DFT results

Ga dangling bond (backed by two As and one O) with Mg in place of the Ga near the interface of Al2O3 on Ga-terminated GaAs(001), 0.7 Å into the GaAs from interface 1, the upper cation-terminated (001) face of GaAs against Al2O3 by HISS (remark: one site in one model; shallow levels aren't counted; the defect moves or rebonds away from this site) => stable charge with the Fermi level at the VBM of GaAs 2 e, stable charge with the Fermi level at the CBM of GaAs 0.00 e